compound; symmetry; method; result
Mn2NiCl6; C2/m; r2SCAN+U+rVV10; "minimum Ni–Cl interatomic distance 2.41 Å; minimum Mn–Cl interatomic distance 2.52 Å"
Fe7Ni5; Cmmm; r2SCAN; "plasma frequency 6.13 eV; square root of the mean-square Fermi velocity 5.03 ×10⁵ m/s; bulk resistivity × electron mean free path 10.4 ×10⁻¹⁶ Ω m²; minimum plasma energy ħω_p 5.93 eV; ħω_p (max) 6.26 eV; ρ0λ along the best axis 8.72 ×10⁻¹⁶ Ω m²"
ZnCrSF5; P1; HSE06; computed minimum direct band gap 2.72 eV
SnGaIn6; P-1; r2SCAN; "elastic stiffness constant C24 0.3 GPa; elastic stiffness constant C25 -15.2 GPa; elastic stiffness constant C26 0.2 GPa; elastic stiffness constant C34 -0.6 GPa; elastic stiffness constant C35 9.0 GPa; elastic stiffness constant C36 1.3 GPa"